Relaxed structures from a DFT study of the step O-H* + O-SiMe2(NMe2)* → (O)2SiMe2* + HNMe2 (earlier: SiMe2(NMe2)2 binds at O-H and loses NMe2 as HNMe2) on amorphous InGaZnO4 with 6.9 OH per nm²

They can include metastable forms, forms that only their symmetry keeps from distorting, and reference structures, such as a clean host or a free molecule. Many lattices were held, and may come from another functional. Learned potentials proposed many of the starting structures, and made any amorphous part.

A slab (4 C, 12 Ga, 25 H, 12 In, 1 N, 55 O, 1 Si and 12 Zn atoms), relaxed in r2SCAN+rVV10 with the first 49 atoms held:
122
Lattice="10.829 0 0 0.3179 10.7511 0 0 0 24" pbc="T T F"
H 6.159 1.301 4.788
H 9.985 6.903 4.75
O 6.706 1.677 5.482
H 1.831 8.44 5.487
O 10.09 6.826 5.7
O 8.868 9.608 5.8
H 6.772 5.285 5.884
O 2.513 8.651 6.131
H 3.297 10.146 6.311
O 6.423 4.947 6.713
Zn 3.717 7.121 6.652
Zn 6.086 3.032 6.78
O 2.601 5.678 6.766
Zn 0.766 6.134 6.838
Ga 9.493 8.29 6.821
In 7.698 0.346 6.874
O 3.888 10.652 6.912
O 5.386 7.717 7.192
O 0.259 7.92 7.801
O 4.489 2.702 7.864
Ga 4.83 9.322 7.923
O 7.258 2.042 8.019
O 1.716 3.176 7.993
Zn 1.709 9.127 7.986
H 9.552 5.044 8.146
O 6.345 10.305 8.126
In 2.622 1.39 8.152
O 10.501 5.272 8.197
O 8.415 7.617 8.2
In 3.377 4.463 8.328
In 6.727 6.307 8.395
O 9.246 10.389 8.537
O 0.994 0.127 8.631
O 3.435 8.629 8.993
In 5.629 1.426 9.35
O 4.987 5.459 9.332
Ga 10.218 0.599 9.431
O 8.09 4.944 9.369
O 9.913 2.411 9.484
Zn 8.079 2.971 9.499
In 7.68 9.351 9.533
In 0.573 3.853 9.64
In 10.23 7.105 9.588
O 3.678 0.929 9.87
O 2.184 5.177 9.933
Zn 4.381 7.154 10.131
O 6.287 7.765 10.135
O 6.467 2.804 10.714
Zn 2.419 8.977 10.718
O 0.552 8.514 10.643
O 6.585 0.07 10.724
O 1.537 2.361 10.88
Zn 5.662 4.561 11.033
O 10.405 5.539 10.967
Ga 8.678 4.985 11.199
O 9.97 0.35 11.29
O 8.749 8.312 11.252
Ga 2.895 1.191 11.617
O 3.313 7.326 11.664
Ga 7.075 7.54 11.825
O 8.906 3.289 11.937
Ga 10.272 9.344 11.868
In 2.312 5.439 12.037
O 7.166 5.711 11.976
O 3.024 10.112 12.078
In 10.766 2.192 12.235
In 6.568 1.267 12.347
O 4.26 4.592 12.401
O 4.47 1.631 12.612
Zn 4.079 8.637 12.928
O 5.998 8.443 12.988
O 1.644 1.353 13.236
O 1.019 4.081 13.294
Ga 4.732 3.223 13.514
O 1.306 6.636 13.57
O 10.746 9.594 13.644
O 7.446 0.01 13.788
O 6.613 2.948 13.782
Ga 8.409 3.399 13.751
H 1.827 7.326 14.036
Zn 1.847 10.321 13.963
O 9.718 2.143 14.215
O 9.143 5.033 14.168
Ga 6.883 9.262 14.403
Zn 9.212 0.337 14.5
Ga 0.225 5.382 14.492
H 4.939 5.945 14.54
O 2.861 8.734 14.497
O 8.171 8.005 14.788
In 1.637 2.61 14.878
O 3.718 3.132 15.059
Zn 10.172 8.468 15.147
H 3.379 8.884 15.3
Ga 8.49 6.295 15.386
C 4.722 6.353 15.535
H 4.917 7.428 15.509
H 3.651 6.216 15.723
O 5.603 9.622 15.657
H 5.438 10.57 15.711
O 1.457 0.729 15.814
O 10.303 6.669 15.759
H 4.224 3.504 15.873
O 0.947 4.3 15.947
O 9.996 10.16 16.179
H 0.652 0.519 16.31
O 7.311 5.406 16.418
H 6.829 2.887 16.67
H 0.432 4.321 16.759
Si 5.762 5.595 16.866
H 9.327 10.129 16.869
N 5.098 3.968 17.167
H 5.509 1.916 17.356
C 6.038 2.875 17.421
H 3.262 4.724 17.88
H 3.461 2.973 18.043
C 3.981 3.935 18.118
H 6.074 7.62 18.195
H 6.497 2.942 18.418
C 5.667 6.627 18.414
H 4.641 6.771 18.765
H 4.312 4.064 19.158
H 6.251 6.195 19.232

A slab (4 C, 12 Ga, 25 H, 12 In, 1 N, 55 O, 1 Si and 12 Zn atoms), relaxed in rev-vdW-DF2 with the first 49 atoms held:
122
Lattice="10.829 0 0 0.3179 10.7511 0 0 0 24" pbc="T T F"
H 6.159 1.301 4.788
H 9.985 6.903 4.75
O 6.706 1.677 5.482
H 1.831 8.44 5.487
O 10.09 6.826 5.7
O 8.868 9.608 5.8
H 6.772 5.285 5.884
O 2.513 8.651 6.131
H 3.297 10.146 6.311
O 6.423 4.947 6.713
Zn 3.717 7.121 6.652
Zn 6.086 3.032 6.78
O 2.601 5.678 6.766
Zn 0.766 6.134 6.838
Ga 9.493 8.29 6.821
In 7.698 0.346 6.874
O 3.888 10.652 6.912
O 5.386 7.717 7.192
O 0.259 7.92 7.801
O 4.489 2.702 7.864
Ga 4.83 9.322 7.923
O 7.258 2.042 8.019
O 1.716 3.176 7.993
Zn 1.709 9.127 7.986
H 9.552 5.044 8.146
O 6.345 10.305 8.126
In 2.622 1.39 8.152
O 10.501 5.272 8.197
O 8.415 7.617 8.2
In 3.377 4.463 8.328
In 6.727 6.307 8.395
O 9.246 10.389 8.537
O 0.994 0.127 8.631
O 3.435 8.629 8.993
In 5.629 1.426 9.35
O 4.987 5.459 9.332
Ga 10.218 0.599 9.431
O 8.09 4.944 9.369
O 9.913 2.411 9.484
Zn 8.079 2.971 9.499
In 7.68 9.351 9.533
In 0.573 3.853 9.64
In 10.23 7.105 9.588
O 3.678 0.929 9.87
O 2.184 5.177 9.933
Zn 4.381 7.154 10.131
O 6.287 7.765 10.135
O 6.467 2.804 10.714
Zn 2.419 8.977 10.718
O 0.545 8.515 10.671
O 6.55 0.05 10.752
O 1.542 2.372 10.932
O 10.417 5.536 10.989
Zn 5.641 4.561 11.067
Ga 8.678 4.981 11.217
O 9.959 0.354 11.312
O 8.744 8.311 11.282
Ga 2.909 1.191 11.648
O 3.308 7.319 11.674
Ga 7.065 7.54 11.848
Ga 10.275 9.345 11.923
O 8.902 3.287 11.992
O 7.157 5.7 12.004
In 2.288 5.437 12.07
O 3.026 10.107 12.098
In 10.769 2.188 12.296
In 6.584 1.265 12.378
O 4.262 4.619 12.464
O 4.477 1.639 12.659
Zn 4.073 8.623 12.957
O 5.997 8.39 13.073
O 1.644 1.339 13.313
O 1.017 4.089 13.366
Ga 4.732 3.238 13.58
O 1.288 6.666 13.624
O 10.725 9.597 13.723
O 6.616 2.933 13.847
Ga 8.409 3.429 13.821
O 7.75 10.741 13.853
H 1.849 7.327 14.113
Zn 1.847 10.312 14.066
O 9.128 5.08 14.235
O 9.721 2.164 14.304
Ga 6.843 9.256 14.503
Zn 9.184 0.358 14.597
Ga 0.228 5.404 14.577
O 2.882 8.714 14.559
H 4.783 6.073 14.942
In 1.643 2.607 14.967
O 8.129 8.038 15.03
O 3.735 3.137 15.143
Zn 10.159 8.485 15.267
H 3.459 8.893 15.33
Ga 8.466 6.289 15.524
O 5.5 9.66 15.7
H 5.336 10.621 15.713
O 1.497 0.722 15.935
O 10.299 6.674 15.879
H 4.268 3.443 15.988
C 4.656 6.385 15.995
O 0.967 4.316 16.051
H 4.873 7.463 16.065
H 3.596 6.233 16.263
O 10.033 10.206 16.291
H 0.661 0.513 16.405
O 7.317 5.299 16.517
H 6.863 2.754 16.687
H 0.388 4.288 16.833
H 9.359 10.169 16.991
Si 5.806 5.461 17.131
N 5.133 3.8 17.3
H 5.555 1.73 17.353
C 6.087 2.693 17.462
H 3.506 2.735 18.142
H 3.306 4.507 18.118
C 4.035 3.696 18.277
H 6.573 2.7 18.459
H 6.335 7.29 18.698
C 5.89 6.287 18.812
H 4.396 3.743 19.323
H 4.896 6.419 19.268
H 6.52 5.718 19.517

A slab (4 C, 12 Ga, 25 H, 12 In, 1 N, 55 O, 1 Si and 12 Zn atoms), relaxed in PBEsol with the first 49 atoms held:
122
Lattice="10.829 0 0 0.3179 10.7511 0 0 0 24" pbc="T T F"
H 6.159 1.301 4.788
H 9.985 6.903 4.75
O 6.706 1.677 5.482
H 1.831 8.44 5.487
O 10.09 6.826 5.7
O 8.868 9.608 5.8
H 6.772 5.285 5.884
O 2.513 8.651 6.131
H 3.297 10.146 6.311
O 6.423 4.947 6.713
Zn 3.717 7.121 6.652
Zn 6.086 3.032 6.78
O 2.601 5.678 6.766
Zn 0.766 6.134 6.838
Ga 9.493 8.29 6.821
In 7.698 0.346 6.874
O 3.888 10.652 6.912
O 5.386 7.717 7.192
O 0.259 7.92 7.801
O 4.489 2.702 7.864
Ga 4.83 9.322 7.923
O 7.258 2.042 8.019
O 1.716 3.176 7.993
Zn 1.709 9.127 7.986
H 9.552 5.044 8.146
O 6.345 10.305 8.126
In 2.622 1.39 8.152
O 10.501 5.272 8.197
O 8.415 7.617 8.2
In 3.377 4.463 8.328
In 6.727 6.307 8.395
O 9.246 10.389 8.537
O 0.994 0.127 8.631
O 3.435 8.629 8.993
In 5.629 1.426 9.35
O 4.987 5.459 9.332
Ga 10.218 0.599 9.431
O 8.09 4.944 9.369
O 9.913 2.411 9.484
Zn 8.079 2.971 9.499
In 7.68 9.351 9.533
In 0.573 3.853 9.64
In 10.23 7.105 9.588
O 3.678 0.929 9.87
O 2.184 5.177 9.933
Zn 4.381 7.154 10.131
O 6.287 7.765 10.135
O 6.467 2.804 10.714
Zn 2.419 8.977 10.718
O 0.554 8.513 10.646
O 6.562 0.062 10.734
O 1.535 2.357 10.9
Zn 5.67 4.567 11.044
O 10.414 5.542 10.968
Ga 8.687 4.982 11.19
O 9.969 0.35 11.293
O 8.75 8.312 11.253
Ga 2.903 1.188 11.627
O 3.305 7.32 11.654
Ga 7.077 7.53 11.821
O 8.918 3.298 11.946
Ga 10.281 9.346 11.871
O 7.18 5.703 11.98
In 2.317 5.424 12.051
O 3.041 10.103 12.081
In 10.774 2.184 12.263
In 6.56 1.255 12.362
O 4.283 4.618 12.422
O 4.467 1.644 12.634
Zn 4.086 8.618 12.917
O 5.999 8.376 13.027
O 1.654 1.328 13.26
O 1.02 4.063 13.32
Ga 4.742 3.242 13.531
O 1.359 6.594 13.631
O 10.747 9.573 13.656
O 6.618 2.923 13.796
Ga 8.408 3.396 13.755
O 7.738 10.729 13.819
Zn 1.862 10.302 14.008
H 1.893 7.306 14.09
O 9.694 2.115 14.214
O 9.137 5.012 14.238
Ga 6.861 9.228 14.44
Zn 9.196 0.31 14.498
Ga 0.239 5.364 14.538
O 2.878 8.687 14.489
In 1.693 2.599 14.898
O 8.155 8.014 14.922
O 3.751 3.186 15.091
Zn 10.165 8.46 15.17
H 4.586 6.304 15.255
H 3.453 8.83 15.271
Ga 8.48 6.279 15.449
O 5.527 9.607 15.637
H 5.373 10.567 15.665
O 1.494 0.711 15.842
O 10.304 6.664 15.79
H 4.291 3.518 15.946
O 0.945 4.256 15.997
O 10.081 10.18 16.18
H 0.628 0.494 16.259
C 4.632 6.576 16.326
H 4.935 7.637 16.401
O 7.291 5.374 16.454
H 6.842 2.81 16.575
H 0.322 4.161 16.737
H 3.612 6.479 16.736
H 9.43 10.163 16.901
H 5.539 1.774 17.235
N 5.123 3.843 17.224
Si 5.851 5.495 17.21
C 6.071 2.736 17.357
H 3.5 2.765 18.048
H 3.326 4.541 18.105
C 4.047 3.713 18.213
H 6.564 2.723 18.352
C 6.118 6.041 18.98
H 6.616 7.026 18.985
H 4.43 3.708 19.253
H 6.766 5.338 19.531
H 5.171 6.147 19.535

A slab (2 C, 12 Ga, 18 H, 12 In, 55 O, 1 Si and 12 Zn atoms), relaxed in r2SCAN+rVV10 with the first 49 atoms held:
112
Lattice="10.829 0 0 0.3179 10.7511 0 0 0 24" pbc="T T F"
H 6.159 1.301 4.788
H 9.985 6.903 4.75
O 6.706 1.677 5.482
H 1.831 8.44 5.487
O 10.09 6.826 5.7
O 8.868 9.608 5.8
H 6.772 5.285 5.884
O 2.513 8.651 6.131
H 3.297 10.146 6.311
O 6.423 4.947 6.713
Zn 3.717 7.121 6.652
Zn 6.086 3.032 6.78
O 2.601 5.678 6.766
Zn 0.766 6.134 6.838
Ga 9.493 8.29 6.821
In 7.698 0.346 6.874
O 3.888 10.652 6.912
O 5.386 7.717 7.192
O 0.259 7.92 7.801
O 4.489 2.702 7.864
Ga 4.83 9.322 7.923
O 7.258 2.042 8.019
O 1.716 3.176 7.993
Zn 1.709 9.127 7.986
H 9.552 5.044 8.146
O 6.345 10.305 8.126
In 2.622 1.39 8.152
O 10.501 5.272 8.197
O 8.415 7.617 8.2
In 3.377 4.463 8.328
In 6.727 6.307 8.395
O 9.246 10.389 8.537
O 0.994 0.127 8.631
O 3.435 8.629 8.993
In 5.629 1.426 9.35
O 4.987 5.459 9.332
Ga 10.218 0.599 9.431
O 8.09 4.944 9.369
O 9.913 2.411 9.484
Zn 8.079 2.971 9.499
In 7.68 9.351 9.533
In 0.573 3.853 9.64
In 10.23 7.105 9.588
O 3.678 0.929 9.87
O 2.184 5.177 9.933
Zn 4.381 7.154 10.131
O 6.287 7.765 10.135
O 6.467 2.804 10.714
Zn 2.419 8.977 10.718
O 0.567 8.508 10.632
O 6.59 0.076 10.734
O 1.534 2.366 10.876
Zn 5.669 4.568 11.036
O 10.408 5.539 10.971
Ga 8.677 4.983 11.189
O 8.775 8.316 11.179
O 9.951 0.351 11.277
Ga 2.888 1.202 11.615
O 3.299 7.328 11.657
Ga 7.129 7.548 11.846
Ga 10.277 9.34 11.837
O 8.911 3.307 11.96
In 2.295 5.44 12.031
O 7.178 5.712 11.98
O 3.026 10.12 12.075
In 10.749 2.178 12.212
In 6.518 1.235 12.379
O 4.261 4.628 12.413
O 4.437 1.655 12.644
O 5.991 8.505 12.926
Zn 4.093 8.641 12.896
O 1.637 1.356 13.221
O 0.959 4.078 13.296
Ga 4.719 3.254 13.52
O 1.338 6.611 13.597
O 10.796 9.649 13.585
O 6.591 2.939 13.775
Ga 8.394 3.361 13.764
O 7.358 0.018 13.899
Zn 1.87 10.318 13.943
H 1.884 7.292 14.048
O 8.404 7.89 14.116
O 9.72 2.099 14.203
O 9.119 4.919 14.373
Ga 7.017 9.115 14.35
Zn 9.179 0.311 14.513
Ga 0.227 5.364 14.527
O 2.909 8.732 14.489
In 1.507 2.568 14.872
O 3.606 3.231 15.035
H 4.532 6.175 14.997
Zn 10.31 8.43 14.983
Ga 8.518 6.425 15.262
H 3.382 8.839 15.323
H 3.619 4.077 15.508
O 10.336 6.703 15.719
O 1.385 0.68 15.785
O 6.099 8.785 15.881
O 0.984 4.295 15.97
C 4.458 6.367 16.076
O 9.928 10.026 16.117
H 0.604 0.443 16.305
H 3.477 6.8 16.283
O 7.213 6.364 16.473
H 4.522 5.412 16.615
Si 5.933 7.365 16.678
H 0.506 4.342 16.803
H 9.264 9.937 16.807
C 5.738 7.739 18.486
H 4.873 8.385 18.663
H 6.622 8.256 18.87
H 5.605 6.824 19.07

A slab (2 C, 12 Ga, 18 H, 12 In, 55 O, 1 Si and 12 Zn atoms), relaxed in rev-vdW-DF2 with the first 49 atoms held:
112
Lattice="10.829 0 0 0.3179 10.7511 0 0 0 24" pbc="T T F"
H 6.159 1.301 4.788
H 9.985 6.903 4.75
O 6.706 1.677 5.482
H 1.831 8.44 5.487
O 10.09 6.826 5.7
O 8.868 9.608 5.8
H 6.772 5.285 5.884
O 2.513 8.651 6.131
H 3.297 10.146 6.311
O 6.423 4.947 6.713
Zn 3.717 7.121 6.652
Zn 6.086 3.032 6.78
O 2.601 5.678 6.766
Zn 0.766 6.134 6.838
Ga 9.493 8.29 6.821
In 7.698 0.346 6.874
O 3.888 10.652 6.912
O 5.386 7.717 7.192
O 0.259 7.92 7.801
O 4.489 2.702 7.864
Ga 4.83 9.322 7.923
O 7.258 2.042 8.019
O 1.716 3.176 7.993
Zn 1.709 9.127 7.986
H 9.552 5.044 8.146
O 6.345 10.305 8.126
In 2.622 1.39 8.152
O 10.501 5.272 8.197
O 8.415 7.617 8.2
In 3.377 4.463 8.328
In 6.727 6.307 8.395
O 9.246 10.389 8.537
O 0.994 0.127 8.631
O 3.435 8.629 8.993
In 5.629 1.426 9.35
O 4.987 5.459 9.332
Ga 10.218 0.599 9.431
O 8.09 4.944 9.369
O 9.913 2.411 9.484
Zn 8.079 2.971 9.499
In 7.68 9.351 9.533
In 0.573 3.853 9.64
In 10.23 7.105 9.588
O 3.678 0.929 9.87
O 2.184 5.177 9.933
Zn 4.381 7.154 10.131
O 6.287 7.765 10.135
O 6.467 2.804 10.714
Zn 2.419 8.977 10.718
O 0.558 8.515 10.649
O 6.561 0.059 10.76
O 1.535 2.378 10.925
O 10.418 5.538 10.994
Zn 5.645 4.561 11.075
Ga 8.675 4.979 11.212
O 8.767 8.314 11.218
O 9.935 0.358 11.296
Ga 2.898 1.2 11.642
O 3.292 7.313 11.667
Ga 7.11 7.546 11.866
Ga 10.278 9.344 11.883
O 8.909 3.312 12.028
O 7.167 5.702 12.016
In 2.269 5.427 12.067
O 3.019 10.111 12.099
In 10.75 2.171 12.276
In 6.526 1.22 12.417
O 4.255 4.63 12.477
O 4.441 1.643 12.691
Zn 4.083 8.616 12.927
O 5.988 8.481 12.986
O 1.647 1.352 13.293
O 0.958 4.08 13.379
Ga 4.71 3.243 13.592
O 1.31 6.64 13.642
O 10.787 9.661 13.646
O 6.589 2.921 13.838
Ga 8.393 3.374 13.849
O 7.316 0.005 13.991
Zn 1.884 10.31 14.021
H 1.896 7.291 14.114
O 9.72 2.095 14.285
O 8.401 7.893 14.276
O 9.109 4.923 14.513
O 2.927 8.707 14.55
Ga 6.976 9.089 14.454
Zn 9.128 0.316 14.616
Ga 0.235 5.375 14.624
In 1.512 2.554 14.972
O 3.635 3.196 15.144
Zn 10.316 8.438 15.062
H 4.524 6.105 15.181
Ga 8.517 6.428 15.44
H 3.441 8.832 15.369
H 3.665 4.04 15.639
O 10.361 6.714 15.849
O 1.428 0.655 15.896
O 6.005 8.776 15.97
O 1.026 4.306 16.078
O 9.987 10.064 16.221
C 4.438 6.319 16.263
H 0.601 0.408 16.365
H 3.447 6.761 16.453
O 7.22 6.39 16.675
H 4.501 5.372 16.832
Si 5.897 7.372 16.836
H 0.514 4.327 16.905
H 9.339 9.962 16.939
C 5.696 7.821 18.638
H 4.807 8.455 18.787
H 6.574 8.381 19
H 5.586 6.92 19.262

A slab (2 C, 12 Ga, 18 H, 12 In, 55 O, 1 Si and 12 Zn atoms), relaxed in PBEsol with the first 49 atoms held:
112
Lattice="10.829 0 0 0.3179 10.7511 0 0 0 24" pbc="T T F"
H 6.159 1.301 4.788
H 9.985 6.903 4.75
O 6.706 1.677 5.482
H 1.831 8.44 5.487
O 10.09 6.826 5.7
O 8.868 9.608 5.8
H 6.772 5.285 5.884
O 2.513 8.651 6.131
H 3.297 10.146 6.311
O 6.423 4.947 6.713
Zn 3.717 7.121 6.652
Zn 6.086 3.032 6.78
O 2.601 5.678 6.766
Zn 0.766 6.134 6.838
Ga 9.493 8.29 6.821
In 7.698 0.346 6.874
O 3.888 10.652 6.912
O 5.386 7.717 7.192
O 0.259 7.92 7.801
O 4.489 2.702 7.864
Ga 4.83 9.322 7.923
O 7.258 2.042 8.019
O 1.716 3.176 7.993
Zn 1.709 9.127 7.986
H 9.552 5.044 8.146
O 6.345 10.305 8.126
In 2.622 1.39 8.152
O 10.501 5.272 8.197
O 8.415 7.617 8.2
In 3.377 4.463 8.328
In 6.727 6.307 8.395
O 9.246 10.389 8.537
O 0.994 0.127 8.631
O 3.435 8.629 8.993
In 5.629 1.426 9.35
O 4.987 5.459 9.332
Ga 10.218 0.599 9.431
O 8.09 4.944 9.369
O 9.913 2.411 9.484
Zn 8.079 2.971 9.499
In 7.68 9.351 9.533
In 0.573 3.853 9.64
In 10.23 7.105 9.588
O 3.678 0.929 9.87
O 2.184 5.177 9.933
Zn 4.381 7.154 10.131
O 6.287 7.765 10.135
O 6.467 2.804 10.714
Zn 2.419 8.977 10.718
O 0.565 8.514 10.628
O 6.571 0.069 10.741
O 1.53 2.361 10.89
Zn 5.678 4.57 11.047
O 10.413 5.54 10.971
Ga 8.681 4.983 11.188
O 8.769 8.316 11.192
O 9.943 0.355 11.277
Ga 2.89 1.192 11.619
O 3.29 7.315 11.646
Ga 7.119 7.542 11.847
Ga 10.278 9.346 11.832
O 8.916 3.321 11.982
In 2.303 5.414 12.041
O 7.183 5.708 11.988
O 3.039 10.104 12.082
In 10.75 2.175 12.235
In 6.509 1.21 12.399
O 4.28 4.629 12.432
O 4.434 1.642 12.659
Zn 4.089 8.608 12.891
O 5.984 8.458 12.963
O 1.643 1.332 13.23
O 0.954 4.047 13.322
Ga 4.723 3.241 13.529
O 1.39 6.555 13.636
O 10.792 9.632 13.585
O 6.591 2.906 13.791
Ga 8.391 3.35 13.786
O 7.634 10.73 13.942
Zn 1.873 10.296 13.959
H 1.932 7.279 14.07
O 9.693 2.058 14.201
O 8.403 7.873 14.202
Ga 6.99 9.069 14.407
Zn 9.139 0.276 14.509
O 9.117 4.878 14.473
O 2.885 8.67 14.47
Ga 0.247 5.337 14.565
In 1.541 2.539 14.893
Zn 10.303 8.419 14.988
O 3.635 3.218 15.065
H 4.542 6.116 15.148
Ga 8.536 6.402 15.347
H 3.365 8.751 15.315
H 3.646 4.081 15.533
O 10.369 6.696 15.743
O 1.409 0.641 15.799
O 6.061 8.758 15.934
O 1.016 4.259 16.008
O 10.024 10.053 16.117
H 0.554 0.39 16.219
C 4.482 6.315 16.235
H 3.496 6.759 16.455
O 7.264 6.363 16.591
H 0.481 4.247 16.82
H 4.553 5.359 16.789
Si 5.957 7.35 16.786
H 9.392 9.975 16.851
C 5.797 7.781 18.591
H 4.916 8.421 18.768
H 6.688 8.327 18.942
H 5.692 6.871 19.207
